Computed values

At the DFT (PBEsol) level, a neutral Hf vacancy in HfZr2TiN4 (R3m) (32-atom cell, from the pure elements) shows a formation energy E_f of 3.42 eV.

According to r2SCAN+rVV10, a neutral O interstitial in CdZn2S3 (I-4m2) (30-atom cell, from the pure elements) (remark: doubtful: it includes the strain energy of another functional's geometry) has a formation energy E_f of -0.01 eV.

According to PET-OMAD-S (machine-learned potential), the point defect Na_K (q = 0) in KNa4Ba (P-6m2) (36-atom cell, from the pure elements) has a formation energy E_f of 0.09 eV.

At the DFT (PBEsol) level, the point defect Li_i (q = 0) in YScTa2O8 (P2) (24-atom cell, from the pure elements) shows a formation energy E_f of 0.64 eV.

At the revPBE+D3(BJ) level, a neutral P-on-As antisite (site 1 of 2) in In3Ga2P3As2 (Cm) (30-atom cell, from the pure elements) (remark: doubtful: it includes the strain energy of another functional's geometry) shows a formation energy E_f of -0.02 eV.

According to DFT (LDA), the point defect V_Ti (q = 0) (next to 4 C and 2 N) in Ti3CN2 (I4/mmm) (30-atom cell, from the pure elements) (remark: doubtful: it includes the strain energy of another functional's geometry) has a formation energy E_f of 6.84 eV.

At the DFT (PBEsol) level, the point defect V_N (q = 0) (next to 1 Mo and 3 W) in TaWMo2N4 (P3m1) (32-atom cell, from the pure elements) shows a formation energy E_f of 1.25 eV.

At the DFT (LDA) level, a neutral Se vacancy in W2S3Se (P3m1) (24-atom cell, from the pure elements) (remark: doubtful: it includes the strain energy of another functional's geometry) shows a formation energy E_f of 2.84 eV.